NiSn6O8 in Fm-3m was studied in DFT (r2SCAN), where its E_form equals -1.36 eV atom⁻¹. NiIn₂ in I4/mcm was studied in DFT (r2SCAN), where its theoretical density equals 8.62 g/cm3, its formation energy with respect to competing phases equals 55 meV atom⁻¹, its energy of cohesion equals 3.29 eV atom⁻¹ and its total density of states (TDOS) at EF equals 0.45 per eV per atom.